First-principles data

Within PBE0-D3(BJ)//ωB97X-D3(BJ), the ligand-exchange pathway from Al(CH3)2Cl + SiH(CH3)3 to AlH(CH3)2 + SiCl(CH3)3 in the gas phase (remark: not checked against measurements; the saddle lies below the separated products) is found to have an activation enthalpy at 298 K (from separated reactants, singlet path) of 55.0 kJ/mol.
Within PBE0-D3(BJ)//ωB97X-D3(BJ), the gas-phase protolysis Ru(acac)2(CO)2 + H2O2 → Ru(acac)(OOH)(CO)2 + Hacac (Hacac: acetylacetone (enol), acac: acetylacetonate) (remark: the same calculation in ωB97M-V missed its lab check on activation energies; the saddle lies below the separated products; part of the path wasn't followed, so the barrier may be higher) is found to have an activation enthalpy at 298 K (from separated reactants, singlet path) of 20.9 kJ/mol.
Within CCSD(T)//ωB97X-D3(BJ), the gas-phase insertion Sn(CH3)4 + SiCl2 → Sn(SiCl2CH3)(CH3)3 (remark: the same calculation in ωB97M-V missed its lab check on activation energies; its basis overbinds saddles with such heavy atoms, so the barrier is probably too low) is found to have an activation enthalpy at 298 K (from separated reactants, singlet path) of 49.2 kJ/mol.
the ligand-exchange pathway from GaF3 + GeH4 to GaHF2 + GeH3F in the gas phase was studied in ωB97M-V//ωB97X-D3(BJ) (remark: not checked against measurements), where its activation enthalpy at 298 K (from separated reactants, singlet path) equals 22.4 kJ/mol.
Within r2SCAN-D4//ωB97X-D3(BJ), SiH2I2 + SiF2 → SiH2ISiF2I (insertion, gas phase) (remark: the same calculation in ωB97M-V missed its lab check on activation energies) is found to have an activation enthalpy at 298 K (from separated reactants, singlet path) of 25.2 kJ/mol.
the gas-phase oxidative addition of CH3OH to the acetylacetonate complex Rh(C2H4)(acac), yielding RhH(C2H4)(CH3O)(acac) (acac: acetylacetonate) was studied in PW6B95-D3(BJ)//ωB97X-D3(BJ) (remark: the same calculation in ωB97M-V missed its lab check on activation energies), where its activation enthalpy at 298 K (from separated reactants, singlet path) equals 11.1 kJ/mol.
Within PBE0-D3(BJ)//ωB97X-D3(BJ), the protonolysis reaction TiCl4(g) + CH3SH(g) → Ti(CH3S)Cl3(g) + HCl(g) (remark: the same calculation in ωB97M-V missed its lab check on activation energies) is found to have an activation enthalpy at 298 K (from separated reactants, singlet path) of 57.1 kJ/mol.
the protonolysis reaction Al(CH3O)(CH3)Cl(g) + CH3OH(g) → Al(CH3O)2Cl(g) + CH4(g) was studied in CCSD(T)//ωB97X-D3(BJ) (remark: the same calculation in ωB97M-V missed its lab check on activation energies), where its activation enthalpy at 298 K (from separated reactants, singlet path) equals -10.5 kJ/mol.
the WOF3 + SiH3F abstraction channel of the gas-phase WOF4 + SiH3 reaction was studied in r2SCAN-D4//ωB97X-D3(BJ) (remark: the same calculation in ωB97M-V missed its lab check on activation energies; a lower saddle may exist; strong spin-orbit coupling is left out), where its activation enthalpy at 298 K (from separated reactants, doublet path) equals 13.9 kJ/mol.
Within PW6B95-D3(BJ)//ωB97X-D3(BJ), gas-phase protolytic ligand exchange between NbCl5 and CH3C(O)OH forming Nb(CH3C(O)O)Cl4 and HCl (remark: the same calculation in ωB97M-V missed its lab check on activation energies) is found to have an activation enthalpy at 298 K (from separated reactants, singlet path) of -2.5 kJ/mol.
Within CCSD(T)//ωB97X-D3(BJ), the gas-phase abstraction SiCl(CH3)3 + OH → SiCl(CH2)(CH3)2 + H2O (remark: the same calculation in ωB97M-V missed its lab check on activation energies) is found to have an activation enthalpy at 298 K (from separated reactants, doublet path) of 4.6 kJ/mol.
Within PBE0-D3(BJ)//ωB97X-D3(BJ), the gas-phase ligand exchange NiCl2 + SiH3N(CH3)2 → Ni(N(CH3)2)Cl + SiH3Cl (remark: not checked against measurements; the saddle lies below the separated products) is found to have an activation enthalpy at 298 K (from separated reactants, triplet path) of -2.4 kJ/mol.